Simulation summary

We ran dielectric-dependent range-separated hybrid r2SCAN on adsorbed Pd atom (Pd_ad) on free-standing monolayer 1T-PtSe₂ (remark: such values missed their lab check) and found that its (0/+1) defect level above the top of the valence band is 0.50 eV, its donor ionization energy (0/+1) is 1.98 eV, its ε(+1/0) − E_vac is -5.94 eV, its acceptor ionization energy (−1/0) is 2.23 eV, its (−1/0) defect level below the bottom of the conduction band is 0.24 eV and its ε(0/-1) − E_vac is -4.21 eV.
We ran r2SCAN+rVV10 with HSE06 band edges on Ga_Sb in alpha-antimony telluride (remark: an unsure finite-size correction; spin-orbit coupling matters here, and is left out; a charge may not be stable; this method missed its lab check) and found that its acceptor ionization energy (−1/0) is 0.14 eV, its (−1/0) defect level below the bottom of the conduction band is 0.29 eV, its (−2/−1) defect level above the top of the valence band is 0.19 eV and its (−2/−1) defect level below the bottom of the conduction band is 0.24 eV.